DFT results

DFT (r2SCAN) predicts that Mg on the Nb site in trigonal Ba3SrNb2O9 [P-3m1] (substitution level 1/4) has a calculated widest gap near the Fermi level of 2.283 eV and a calculated gap between filled and empty levels of 0.171 eV.
DFT (r2SCAN) predicts that a neutral O monovacancy (site 4 of 9) in monoclinic BaPb2Ti3O9 [Pm] (30-site supercell) (remark: doubtful: the moment doesn't fit the electron count, so bands are partly filled on this k-mesh) has a calculated widest gap near the Fermi level of 1.935 eV and a calculated gap between filled and empty levels of 0.000 eV.
hybrid DFT (HSE06) predicts that a neutral Pb monovacancy (site 3 of 3) in triclinic Pb5Sn2S7 [P-1] (28-site supercell) has a calculated widest gap near the Fermi level of 0.403 eV and a calculated gap between filled and empty levels of 0.000 eV.
HSEsol gives S on the I site in orthorhombic CsH2I [Pmmn] (substitution level 1/8) a calculated widest gap near the Fermi level of 2.881 eV, a calculated gap between filled and empty levels of 1.783 eV, a net spin moment of the cell of 1 μB and a largest spin moment on one atom of 0.505 μB.
HSE12s gives triclinic ordered Cd0.375Zn0.625S0.625Se0.375 [P1] a calculated widest gap near the Fermi level of 2.364 eV and a calculated gap between filled and empty levels of 2.364 eV.
r2SCAN+rVV10 gives rhombohedral ordered ZnIn1.5Al0.5O4 [R-3m] a calculated widest gap near the Fermi level of 2.266 eV and a calculated gap between filled and empty levels of 2.266 eV.
DD-RSH-CAM predicts that Co on the Cu site in hexagonal LaCuO2 [P6_3/mmc] (substitution level 1/8) has a calculated widest gap near the Fermi level of 2.754 eV, a calculated gap between filled and empty levels of 2.754 eV, a net spin moment of the cell of 2 μB and a largest spin moment on one atom of 2.280 μB.
ωB97X gives a neutral Ca monovacancy in tetragonal Ca2LaAgF8 [I4/mmm] (24-site supercell) (remark: doubtful) a calculated widest gap near the Fermi level of 8.175 eV.
hybrid DFT (HSE06) gives S on the Se site (site 2 of 2) in rhombohedral NaCrSe2 [R3m] (substitution level 1/14) a calculated widest gap near the Fermi level of 1.383 eV, a calculated gap between filled and empty levels of 1.383 eV, a net spin moment of the cell of 21 μB and a largest spin moment on one atom of 3.175 μB.
DFT-PBEsol predicts that neutral interstitial Li in monoclinic ordered ZnSe0.5Te0.5 [Cm] (36-site supercell) has a calculated widest gap near the Fermi level of 0.926 eV and a calculated gap between filled and empty levels of 0.000 eV. When undoped ZnSe0.5Te0.5 (alloy, F-43m) is measured, the band gap is 2.3 eV.
revPBE0+SOC predicts that rhombohedral LaZnSbS [R-3m] has a calculated widest gap near the Fermi level of 0.774 eV and a calculated gap between filled and empty levels of 0.774 eV.
hybrid DFT (HSE06) gives Ga on the Sn site in orthorhombic SnSi5C6 [Pmm2] (substitution level 1/6) a calculated widest gap near the Fermi level of 1.391 eV and a calculated gap between filled and empty levels of 0.000 eV.
HSE06+D3(BJ) gives a neutral Se vacancy (site 3 of 5) in Ga4Al4Te3Se5 [P3m1] (48-atom cell) a calculated widest gap near the Fermi level of 0.826 eV and a calculated gap between filled and empty levels of 0.826 eV.
r2SCAN+rVV10 gives rhombohedral MgIn2GeO6 [R3] a calculated widest gap near the Fermi level of 2.796 eV and a calculated gap between filled and empty levels of 2.796 eV.
hybrid DFT (HSE06) gives monoclinic ordered Sc0.125In0.75Ga0.125N [Pm] a calculated widest gap near the Fermi level of 1.313 eV and a calculated gap between filled and empty levels of 1.313 eV.
r2SCAN+rVV10 predicts that a neutral Si monovacancy in monoclinic Cs2SiS3 [C2/m] (36-site supercell) has a calculated widest gap near the Fermi level of 1.856 eV and a calculated gap between filled and empty levels of 0.756 eV.
WC gives orthorhombic SrCuInS3 [Cmcm] a calculated widest gap near the Fermi level of 0.523 eV and a calculated gap between filled and empty levels of 0.523 eV.
hybrid DFT (HSE06) predicts that S on the O site (site 3 of 8) in triclinic Ti3SeO8 [P1] (substitution level 1/24) has a calculated widest gap near the Fermi level of 2.868 eV and a calculated gap between filled and empty levels of 2.868 eV.
AM05 gives half-Heusler TiPtGe [F-43m] a calculated widest gap near the Fermi level of 0.859 eV and a calculated gap between filled and empty levels of 0.859 eV.
DD-PBE0+SOC gives monoclinic Ga5P3Se3 [Pm] a calculated widest gap near the Fermi level of 1.393 eV and a calculated gap between filled and empty levels of 1.393 eV.
DFT (r2SCAN) predicts that a neutral Ta self-interstitial in monoclinic VTaO4 [P2/c] (24-site supercell) (remark: doubtful) has a calculated widest gap near the Fermi level of 0.310 eV and a calculated gap between filled and empty levels of 0.310 eV.
HSE06+D3(BJ) gives Si on the Te site in tetradymite-type Bi2Te2Se (substitution level 1/14) (remark: doubtful) a calculated widest gap near the Fermi level of 0.553 eV. When undoped Bi2Te2Se (R-3m) is measured, the band gap is 0.3 eV.
TASK gives Br on the F site in orthorhombic LaSF [Pnma] (substitution level 1/8) a calculated widest gap near the Fermi level of 3.997 eV and a calculated gap between filled and empty levels of 3.997 eV. In the lab, undoped LaSF (tetragonal, PbFCl type, P4/nmm) shows an optical gap of 3.0 eV (diffuse reflectance).
r2SCAN+D3(BJ) predicts that monoclinic ordered In0.875Ga0.125Te0.5Se0.5 [Pm] has a calculated widest gap near the Fermi level of 0.509 eV and a calculated gap between filled and empty levels of 0.509 eV.